Simulation summary

When ZrCuSi (P-6m2) is calculated with SCAN, the ΔH_f is -0.7 eV atom⁻¹.
When MoRhTa6 (No. 65) is calculated with r2SCAN, the ΔH_f is -0.2 eV atom⁻¹.